Calculated properties

At the PET-OMat-S (machine-learned potential) level, rhombohedral Hf4Zr2TiN7 (hafnium zirconium titanium nitride) in R3m shows an elastic stiffness c44 of 169.2 GPa and a ν_VRH of 0.256.

According to HSE06, the (101) surface of tetragonal Ta4RhCo intermetallic in P4/mcc (5.8 Å thin film) has a vacuum work function of 4.18 eV.

At the PET-OMAD-S (machine-learned potential) level, Li4CaSc3 in Cmmm shows a bulk modulus of 29 GPa.

At the LDA level, trigonal TiPt4Se5Te5 in P3m1 shows a near-Fermi-level density of states (DOS, window half-width ≈ 0.4 eV) of 0.488 states/eV per atom and a maximum spin magnetic moment on a single atom of 0.000 μB.

According to r²SCAN, the (11-20) surface of trigonal V2PdAgS4 (vanadium palladium silver sulfide) in P-3m1 (7.8 Å thin film) (remark: doubtful) has a net spin moment of 0.19 μ_B/atom.

According to SG4, trigonal LaY2Ga6 intermetallic in P-31m has a near-Fermi-level density of states (DOS, window half-width ≈ 0.4 eV) of 0.480 states/eV per atom.

At the HISS level, N substituting for O (site 2 of 4) in Na2BSO4F3 in P-1 (12.5% N) shows a computed energy gap between occupied and unoccupied states of 4.319 eV, a total magnetic moment per cell of 1 μB and a maximum spin magnetic moment on a single atom of 0.541 μB.

According to r²SCAN, hexagonal CaMgCu intermetallic in P-62m has a near-Fermi-level density of states (DOS, window half-width ≈ 0.2 eV) of 0.570 states/eV per atom.

According to HISS, the (10-10) hexagonal ZrO surface (12.1 Å thin film) (remark: doubtful: it includes the strain energy of another functional's geometry) has a γ_surf of 2.71 J/m^2.

According to MACE-MPA-0 (machine-learned potential), monoclinic Y2Ni2Al3Ga intermetallic in Cm has a V/N of 17.7 Å³/atom.

At the HSE12s level, Cu substituting for Au (next to 4 Au, 6 Pd and 2 Sc) in Sc2Pd5Au5 in C2/m (1 in 15) shows a near-Fermi-level density of states (DOS, window half-width ≈ 0.4 eV) of 0.248 states/eV per atom.

At the PBEsol level, Ni incorporated on the Ir sublattice (site 2 of 3) in tetragonal CrIr5 intermetallic in P4/mmm (1 of 45 replaced) shows a substitutional energy of 0.00 eV.